formula, method, remark, energy of reaction with all species adsorbed separately [eV]
ligand dissociation Al(CH3CH(CH2)CH3)2F(ad) → Al(CH3CH(CH2)CH3)F(ad) + CH3CH(CH2)CH3(ad) on Ni2Al3(10-11) (Al-terminated), rev-vdW-DF2, this method puts whole depositions too far uphill, -0.18